{"compound": "gaseous ZrF4(NCMe)⁻", "system": "doublet, rearranged, anion of: (acetonitrile)tetrafluorozirconium", "method": "ωB97X-D3(BJ)", "minimum interatomic separation between Zr and F [Å]": 1.952, "Zr–N distance [Å]": 2.354}